Q: What does HSE give for a neutral Ir vacancy in BaCaIr2N2 in P-4m2 (24-atom cell)?
A: The density of states within about 0.4 eV of the Fermi level is 0.187 states/eV per atom.

Task: estimate the GGA-PBEsol result for Ga2PAs in P-1.
Answer: density of states within about 0.4 eV of the Fermi level 0.384 states/eV per atom

Q: What does HSE give for chlorine replacing sulfur (site 3 of 6) in Zn3Cd2MgS6 in P3m1 (1 of 24 replaced) (remark: doubtful)?
A: The net spin moment of the cell is 0.500 μB and the largest spin moment on one atom is 0.021 μB.

Task: estimate the SevenNet-l3i5 (machine-learned potential) result for Ni4Pt2Co in R3m.
Answer: bulk modulus 224 GPa